Calculated properties

r2SCAN run on Cs2Ca2Si3O9 (space group Pc) finished: mean electron mass = 0.49 m_e
r2SCAN+rVV10 run on Cs2Pm2HfTe6 (space group C2/m) finished: mean electron mass = 0.61 m_e
r2SCAN+rVV10 run on Cs2Na2PuS4 (space group C2/m) finished: mean electron mass = 36.00 m_e
r2SCAN run on Ga2GeO4F2 (space group Pnma) finished: mean electron mass = 0.35 m_e
r2SCAN+rVV10 run on MgCd2Br6 (space group C2/m) finished: mean electron mass = 0.34 m_e
r2SCAN run on Rb2Pa(BO3)2 (space group R-3m) finished: mean electron mass = 2.00 m_e
r2SCAN run on Ag2BeGeO4 (space group I-4) finished: mean electron mass = 0.34 m_e
r2SCAN run on CsLu(BH4)4 (space group I41/a) finished: mean electron mass = 1.90 m_e
r2SCAN+rVV10 run on BiTeSe (space group C2/m) finished: mean electron mass = 0.21 m_e
r2SCAN+rVV10 run on C7H16NPSi (space group P21/m) finished: mean electron mass = 5.20 m_e
r2SCAN+rVV10 run on C11H15N5O3S (space group P21) finished: mean electron mass = 21.00 m_e
HSE06+SOC run on Ca3Bi2Te6 (space group R-3m) finished: mean electron mass = 0.18 m_e
r2SCAN run on Ca2ZnP2 (space group P21/c) finished: mean electron mass = 0.93 m_e
r2SCAN+rVV10 run on Au2O(SeO3)2 (space group Pba2) finished: mean electron mass = 1.10 m_e
r2SCAN+rVV10 run on Rb2Tb2NpS6 (space group C2/m) finished: mean electron mass = 5.60 m_e
r2SCAN+rVV10 run on GaAl2Te3 (space group C2/m) finished: mean electron mass = 0.47 m_e
r2SCAN run on KRhVS3 (space group P21/m) finished: mean electron mass = 4.70 m_e
r2SCAN+rVV10 run on NpOAt (space group P4/nmm) finished: mean electron mass = 9.80 m_e
r2SCAN+rVV10 run on KCuPuBr5 (space group C2/c) finished: mean electron mass = 21.00 m_e
r2SCAN+rVV10 run on monoclinic TiBr4 finished: mean electron mass = 13.00 m_e
r2SCAN+rVV10 run on Sb4(P2Se6)3 (space group P21/c) finished: mean electron mass = 1.00 m_e
r2SCAN+rVV10 run on KGdBeSe3 (space group Cmcm) finished: mean electron mass = 0.84 m_e
r2SCAN+rVV10 run on C16H12O2 (space group P21) finished: mean electron mass = 15.00 m_e
r2SCAN+rVV10 run on Cs2Rb3InCl6 (space group C2/m) finished: mean electron mass = 0.87 m_e
r2SCAN run on Rb3In3RhO8 (space group R-3m) finished: mean electron mass = 2.00 m_e
r2SCAN+U+rVV10 run on CdMn3Br8 (space group R-3m) finished: mean electron mass = 0.46 m_e
r2SCAN run on CsKHgO2 (space group I4mm) finished: mean electron mass = 1.20 m_e
r2SCAN+rVV10 run on Be(NH3)2F2 (space group P21/c) finished: mean electron mass = 0.57 m_e
r2SCAN run on Y2Ag3ScS6 (space group C2/m) finished: mean electron mass = 1.00 m_e
r2SCAN+U run on Tl2PbNiF6 (space group Pmmn) finished: mean electron mass = 0.86 m_e
r2SCAN+U run on LiNiGeO4 (space group Imma) finished: mean electron mass = 2.20 m_e
r2SCAN run on Ba(ClO4)2 (space group Fddd) finished: mean electron mass = 0.69 m_e